Computed values

monoclinic NiMg₁₅Si₁₆As₃₂ [P2, monoclinic] by r2SCAN => site magnetic moment (max.) 1.23 Bohr magnetons, magnetization 0.00 T, FM stabilisation energy against the most favourable competing order -3 meV per magnetic atom
Na2Ca6Mn8H3Si15BO45 [P1] by r2SCAN+U => elastic shear modulus 51 GPa, Young's modulus E 130 GPa
tetragonal Si₃₉C₄₁ [I4̄, tetragonal] by r2SCAN => theoretical band-gap energy 1.71 eV
orthorhombic KC₈ [Fddd, orthorhombic] by r2SCAN+rVV10 => B0 113 GPa
Cu7MgMo3O16(SO4) [Pm] by HSE06 => mean atomic volume 13.4 Å³ per atom
monoclinic AlNi₂AgO₆ [C2/m, monoclinic], (001) surface plane, spin-paired calculation by r2SCAN => valence band maximum below the vacuum level 4.96 eV
hexagonal ordered B₂Se₁.₅S₁.₅ [P6̄2c, hexagonal] by optB86b-vdW => magnetic moment per atom 0.00 μ_B/atom
tetragonal Hf₂Sc₂₀Ba₄Cs₂Ge₆N₁₇ [I4/mmm, tetragonal] by r2SCAN (remark: the magnetic order is undecided) => site magnetic moment (max.) 0.06 Bohr magnetons, magnetization 0.01 T, unsigned degree of spin polarisation at EF 3 %
triclinic CdMgCu₂Ag₂Si₂Te₈ [P1, triclinic], carriers: holes by HSE06 => HSE06 hole effective mass along the lightest direction 0.30 m₀, HSE06 hole effective mass along the heaviest direction 0.96 m₀, assured hole density-of-states effective mass (HSE06) 0.46 m₀, Nv*K* for holes (HSE06) 0.9, assured hole Fermi surface complexity factor (HSE06) 0.9, minimum same-k energy spacing between the topmost valence band and the next near the valence band maximum in HSE06 0.04 eV
Sr2CuO2I2 [I4/mmm] by r2SCAN+U+rVV10 => magnetic moment per atom 0.00 μ_B/atom
orthorhombic ordered Ga₁.₅Al₀.₅O₃ [Pna2₁, orthorhombic], (010) surface plane, atoms: as cut by r2SCAN+rVV10 => ionization energy (IE) calculated with a semilocal XC functional 7.82 eV, semilocal EA 4.15 eV
Mg2SnO4 [R-3m], no spin by r2SCAN+rVV10 => mean atomic volume 11.2 Å³ per atom
orthorhombic InBa₄O [Cmcm, orthorhombic] by rev-vdW-DF2 (remark: the magnetic order is undecided) => magnetic moment per atom 0.17 μ_B/atom
Sr2CoMnSi2O10 [P-1] by HSE06 => theoretical minimum direct band gap 2.05 eV
orthorhombic Sc₇O₆N₂ [Cmcm, orthorhombic], (012) surface plane by r2SCAN => surface energy σ 1.57 J/m^2
tetragonal Sn₇In₂Te₁₀ [P4/mmm, tetragonal], (101) surface plane by r2SCAN+rVV10 (remark: perhaps lowered by a distortion) => surface energy σ 0.33 J/m^2
monoclinic BeNa₂SiSe₄ [C2/c, monoclinic] by r2SCAN, without spin-orbit coupling, over all directions => electron effective mass 0.65 m₀
tetragonal Ni₅TaTe₂ [I4/mmm, tetragonal] by r2SCAN+D4 => formation energy from the elements -0.26 eV/atom
hexagonal Ti₃Sc₂RbN₆ [P6₃/mmc, hexagonal] by r2SCAN => magnetic moment per atom 0.00 μ_B/atom
hexagonal Zn₂Y [P6/mmm, hexagonal] by r2SCAN => crystallographic density Dx 6.09 g/cm³, signed distance to the hull of all other phases (positive above) 10 meV/atom, cohesive energy 2.80 eV/atom, total DOS at the Fermi energy 0.55 per eV per atom
BaAg2GeS4 [I-42m] by r2SCAN+rVV10 => magnetic moment per atom 0.00 μ_B/atom
rhombohedral HgBa₂O₃ [R3̄m, rhombohedral] by r2SCAN => formation energy from the elements -2.10 eV/atom
monoclinic Ni₃₈TeO₄₀ [Cm, monoclinic], neutral missing Ni atom (V_Ni), Ni-rich conditions by r2SCAN+U => E_f 1.07 eV
BiBO3 [P213] by r2SCAN => B0 0 GPa